Simulation summary

monoclinic LiVO2Cl2 (space group P2_1, No. 4)
functional: r²SCAN
effective mass of holes in the b direction: 0.66 m_0
hole band mass in a direction inclined at 3° to [100]: 1.9 m_0
effective hole mass along a direction tilted 3° from the normal to the a–b plane: 26 m_0

hexagonal Sc2RuGa3 (space group P6_3/mmc, No. 194)
functional: r²SCAN
average Bader charge of Sc: 1.48 e
average Bader charge of Ru: -1.43 e
average Bader charge of Ga: -0.51 e

hexagonal Rb3V2Br9 (space group P6_3/mmc, No. 194)
functional: r2SCAN+U+rVV10
width of the fully spin-polarized energy window below the VBM: 0.43 eV
energy of the other spin channel's band edge above the conduction band minimum: 1.14 eV

monoclinic Y2Ga5 (space group C2/m, No. 12)
functional: r²SCAN
perceptual lightness L*: 77
a* (CIELAB colour): 1
b*: -3
C*: 3

YZr2Rh (space group P4mm)
functional: r²SCAN
magnetization: 0.099 T
Fermi-level spin polarization: 14 %

RhPtSi (space group F-43m)
functional: r²SCAN
dip position in the reflection spectrum: 720 nm
reflectance at the dip minimum: 57 %

tetragonal Nb2In (space group I4/mmm, No. 139)
functional: r²SCAN
E_f: -0.05 eV atom⁻¹

tetragonal ZrTaAs (space group I4/mmm, No. 139)
functional: r²SCAN
number of 4p electrons per arsenic atom in filled states: 3.7
normalized first moment of the occupied As 4p projected density of states about EF: -4.79 eV

tetragonal Cs2NbCl5F (space group I4mm, No. 107)
functional: r2SCAN+rVV10
net magnetization: 0.00 μB/atom

tetragonal BiSn4Se5 (space group I4, No. 79)
functional: r2SCAN+rVV10
perceptual lightness L*: 83
a* (CIELAB colour): -2
b*: -1
C*: 2

triclinic C17H12ClNO2 (space group P-1, No. 2)
functional: r2SCAN+rVV10
principal EFG component Vzz at the N site: 3.84 ×10²¹ V/m²
asymmetry parameter of the electric field gradient at N: 0.93
N quadrupolar coupling constant CQ (absolute value): 1.90 MHz
max. NQR freq. (N): 1.86 MHz
principal EFG component Vzz at the Cl site: 35.0 ×10²¹ V/m²
asymmetry parameter of the electric field gradient at Cl: 0.07

Nd3UO6Cl3 (space group P63/m)
functional: r²SCAN
number of 2p electrons per oxygen atom in filled states: 4.7
VBM-referenced center of mass of the occupied O 2p partial DOS: -2.67 eV
number of 3p electrons per chlorine atom in filled states: 5.4
VBM-referenced center of mass of the occupied Cl 3p partial DOS: -2.50 eV

orthorhombic Ta4Mn2Si5 (space group Ibam, No. 72)
functional: r²SCAN
electronic density of states at the Fermi level N(EF): 0.38 per eV per atom

Cs3EuF7 (space group Cm)
functional: r²SCAN
effective valence band density of states (300 K): 7.6e+20 cm⁻³
valence-band separation Ev1 − Ev2 within the VBM spin channel: 0.01 eV
splitting between the highest spin-up and highest spin-down valence states: 0.13 eV

monoclinic Sr2GaMoO6 (space group P2_1/c, No. 14)
functional: r2SCAN+U
magnetization: 0.096 T

orthorhombic Ca4AuN2 (space group Cmcm, No. 63)
functional: r²SCAN
E_f: -0.84 eV atom⁻¹